DFT results

monoclinic Ga2In3P4Sb (No. 8) was studied in HISS, where its electron band mass equals 0.10 m₀. rhombohedral Bi2AuRb2Cs3 (No. 166) was studied in DFT-PBEsol, where its electron band mass equals 0.15 m₀. Within DFT (r2SCAN), monoclinic Cu2Ag4Fr2Te3S (No. 8) is found to have an electron band mass of 0.53 m₀. Fr2Na3I5 (C2/m) was studied in HSE03, where its electron band mass equals 0.30 m₀. Within PBEsol+D3, monoclinic Li2K3CsSb2 (No. 6) is found to have an electron band mass of 0.16 m₀. monoclinic MgPbAsO4F (No. 15) was studied in mBJ, where its electron band mass equals 1.12 m₀. Within r2SCAN+D3(BJ), rhombohedral Te2As2S (No. 166) is found to have an electron band mass of 0.11 m₀. Within HSE06+D3, a 2D form of monoclinic RhClI2 (No. 12) (2 layers) is found to have an electron band mass of 1.46 m₀. Within DFT (r2SCAN), trigonal Zn2TlCsSb2 (No. 164) is found to have an electron band mass of 0.25 m₀. As2S2Se (P21/c) was studied in rVV10 (remark: doubtful: it relaxed to a cell whose proportions differ from the given one's by over 8%), where its electron band mass equals 0.59 m₀. monoclinic Te2SeSO8 (No. 8) was studied in DFT-PBEsol, where its electron band mass equals 0.51 m₀. Within r2SCAN+D3(BJ), monoclinic Zr3Hf2S7Se3 (No. 8) (remark: doubtful) is found to have an electron band mass of 0.63 m₀. Cd4OSe2S (Pc) was studied in DFT (r2SCAN), where its electron band mass equals 0.10 m₀. monoclinic Al4InAsSb3P (No. 8) was studied in DFT (r2SCAN), where its electron band mass equals 0.40 m₀. Within WC, MgPbS2 (C2/m) is found to have an electron band mass of 0.29 m₀. monoclinic Zn2Hg2S3Se (No. 8) was studied in DFT-PBEsol, where its electron band mass equals 0.06 m₀.